Computed values

Within ωB97X-D3(BJ), the transition state for gas-phase oxidative addition of H2O to IrH(PF3)3 to give IrH2(OH)(PF3)3 (on the singlet surface) is found to have a bond-breaking O···H distance of 1.40 angstrom, a Mayer bond index of the breaking O···H bond of 0.35, a length of the developing iridium–oxygen bond of 2.17 angstrom, a Mayer bond order between the bond-forming Ir and O atoms of 0.50, a length of the developing iridium–hydrogen bond of 1.67 angstrom and a Mayer bond order between the bond-forming Ir and H atoms of 0.54. the vapor-phase oxidative addition (OA) step Ru(CH2CHCHCH2)(CO)2 + H2O → RuH(CH2CHCHCH2)(OH)(CO)2 was studied in ωB97X-D3(BJ) (remark: a species has a lower, rearranged form), where its oxygen–hydrogen distance across the broken bond in the product equals 2.53 angstrom, its Mayer bond order (MBO) of the cleaved O–H bond in the product equals 0.00, its length of the new ruthenium–oxygen bond in the reaction product equals 2.09 angstrom, its Mayer bond order of the new Ru-O bond in the product equals 0.69, its length of the new ruthenium–hydrogen bond in the reaction product equals 1.58 angstrom and its Mayer bond order of the new Ru-H bond in the product equals 0.88. Within ωB97X-D3(BJ), the vapor-phase oxidative addition (OA) step RhCl3 + H2O → RhH(OH)Cl3 (remark: a species has a lower, rearranged form) is found to have an oxygen–hydrogen distance across the broken bond in the product of 2.45 angstrom, a Mayer bond order (MBO) of the cleaved O–H bond in the product of 0.00, a length of the new rhodium–oxygen bond in the reaction product of 1.88 angstrom, a Mayer bond order of the new Rh-O bond in the product of 1.07, a length of the new rhodium–hydrogen bond in the reaction product of 1.50 angstrom and a Mayer bond order of the new Rh-H bond in the product of 0.90.